Relaxed structures from a DFT study of Sn at the Σ5 (310)[001] symmetric tilt grain boundary in bcc W

They can include metastable forms and reference structures, such as a clean host or a free molecule. Learned potentials proposed many of the starting structures, and made any amorphous part.

A bicrystal and its third vector (SnW129), relaxed in r2SCAN:
130
Lattice="7.9225 5.0106 -0.0004 -7.9225 5.0106 0.0004 -0.0013 0 26.7319" pbc="T T T"
W -6.338 4.471 0.001
W -3.169 4.464 0
W -0.001 4.471 -0.001
W 3.17 4.471 0
W 6.338 4.47 0
W 0.376 1.502 1.229
W -4.376 6.515 1.229
W -1.207 6.512 1.23
W 1.962 6.515 1.229
W 5.13 6.514 1.229
W -1.285 3.509 2.15
W 1.885 3.51 2.149
W 5.054 3.511 2.148
W -4.453 3.51 2.152
W 0.3 8.52 2.151
W -6.029 5.497 3.165
W -2.861 5.497 3.164
W 0.308 5.495 3.166
W 3.478 5.496 3.167
W 6.647 5.496 3.166
W -2.859 2.509 4.178
W 0.309 2.506 4.178
W 3.478 2.508 4.178
W -1.274 7.52 4.179
W 1.895 7.519 4.178
W -4.448 4.505 5.165
W -1.279 4.506 5.165
W 1.89 4.509 5.166
W 5.06 4.509 5.165
W 0.306 9.518 5.168
W -1.274 1.497 6.166
W 1.895 1.499 6.162
W -2.859 6.509 6.16
W 0.311 6.511 6.166
W 3.478 6.508 6.167
W -2.86 3.503 7.18
W 0.311 3.505 7.173
W 3.481 3.506 7.176
W -1.274 8.518 7.179
W 1.896 8.517 7.179
W 0.306 0.494 8.181
W -4.449 5.503 8.16
W -1.276 5.503 8.163
W 1.891 5.508 8.18
W 5.057 5.508 8.181
W -2.86 7.507 9.148
W -1.271 2.488 9.163
W 1.888 2.498 9.155
W 0.311 7.505 9.171
W 3.475 7.504 9.169
W -6.034 4.511 10.185
W -2.845 4.506 10.166
W 0.32 4.504 10.177
W 3.478 4.521 10.184
W 6.638 4.523 10.184
W -4.468 6.512 11.113
W 0.288 1.491 11.211
W -1.261 6.501 11.15
W 1.889 6.5 11.211
W 5.047 6.508 11.216
W -4.409 3.49 12.103
W -1.189 3.49 12.124
W 1.967 3.488 12.124
W 5.128 3.507 12.115
W 0.354 8.51 12.134
W -6.349 5.528 13.369
W 0.004 5.529 13.362
W 3.155 5.527 13.372
W 6.346 5.527 13.36
Sn -3.172 5.691 13.365
W -5.154 3.491 14.608
W -1.936 3.49 14.628
W 1.225 3.5 14.597
W 4.375 3.507 14.616
W -0.387 8.498 14.608
W -0.311 1.49 15.521
W 1.289 6.503 15.521
W 4.453 6.508 15.515
W -5.084 6.501 15.579
W -1.877 6.514 15.619
W -0.31 4.511 16.547
W 2.863 4.523 16.547
W 6.023 4.522 16.548
W -6.664 4.505 16.555
W -3.498 4.506 16.567
W -1.894 2.494 17.564
W 1.27 2.496 17.56
W -3.481 7.508 17.582
W -0.307 7.509 17.577
W 2.852 7.499 17.569
W -0.312 0.497 18.552
W -5.067 5.503 18.568
W -1.895 5.503 18.571
W 1.273 5.505 18.55
W 4.444 5.508 18.55
W -3.483 3.504 19.552
W -0.316 3.506 19.553
W 2.854 3.507 19.553
W -1.901 8.517 19.555
W 1.27 8.516 19.559
W -1.898 1.497 20.565
W 1.27 1.5 20.566
W -3.483 6.509 20.572
W -0.314 6.509 20.569
W 2.855 6.507 20.566
W -5.064 4.506 21.567
W -1.895 4.505 21.567
W 1.274 4.508 21.564
W 4.442 4.508 21.565
W -0.31 9.519 21.565
W -3.484 2.508 22.555
W -0.316 2.507 22.554
W 2.854 2.508 22.554
W -1.899 7.518 22.554
W 1.269 7.517 22.554
W -6.65 5.495 23.566
W -3.481 5.496 23.568
W -0.313 5.497 23.568
W 2.856 5.496 23.565
W 6.025 5.496 23.565
W -5.058 3.509 24.583
W -1.89 3.51 24.582
W 1.279 3.509 24.582
W 4.448 3.51 24.583
W -0.306 8.52 24.582
W -0.38 1.504 25.503
W -5.133 6.513 25.502
W -1.965 6.514 25.504
W 1.206 6.513 25.503
W 4.374 6.514 25.503

A bicrystal and its third vector (SnW51), relaxed in r2SCAN:
52
Lattice="6.338 0 0.0018 -1.5845 5.0106 -0.0036 0.0078 -0.0167 26.8162" pbc="T T T"
W -0.001 4.479 -0.001
W 3.169 4.474 0.001
W 0.378 1.513 1.228
W 3.547 1.51 1.229
W 1.887 3.517 2.15
W 5.056 3.518 2.152
W 1.894 0.493 3.167
W 5.064 0.492 3.166
W 0.313 2.514 4.177
W 3.481 2.515 4.178
W -1.276 4.514 5.166
W 1.891 4.514 5.165
W 1.896 1.507 6.168
W 5.065 1.505 6.163
W 0.315 3.511 7.176
W 3.484 3.512 7.179
W 0.313 0.497 8.173
W 3.478 0.496 8.168
W 1.888 2.499 9.167
W 5.066 2.495 9.154
W 0.319 4.51 10.187
W 3.491 4.512 10.18
W 3.458 1.502 11.142
W 0.325 1.494 11.178
W 1.929 3.476 12.145
W 5.128 3.5 12.128
W 1.625 0.451 13.394
Sn 4.782 0.672 13.398
W 1.219 3.444 14.665
W 4.411 3.475 14.703
W 2.866 1.457 15.639
W -0.277 1.475 15.674
W -0.301 4.48 16.626
W 2.854 4.479 16.637
W 1.292 2.465 17.656
W 4.463 2.463 17.659
W 2.872 0.461 18.647
W 6.043 0.464 18.647
W -0.302 3.476 19.639
W 2.87 3.478 19.638
W 1.286 1.472 20.651
W 4.455 1.471 20.654
W 1.291 4.479 21.65
W 4.46 4.479 21.65
W -0.298 2.479 22.638
W 2.87 2.48 22.639
W 1.289 0.459 23.651
W 4.458 0.459 23.652
W 1.296 3.483 24.668
W 4.465 3.484 24.667
W -0.365 1.477 25.589
W 2.805 1.478 25.588
